DFT results

- K6CuSi2O8 [P-1], F substituting for O (site 4 of 4), 1 in 16: DFT (PBEsol) computed HOMO-LUMO energy gap ΔEHL 0.540 eV
- O3-TiNaS2 [R-3m, #166], (11-20)-oriented surface, 3.5 Å thick film: DFT (PBEsol) electron work function 3.66 eV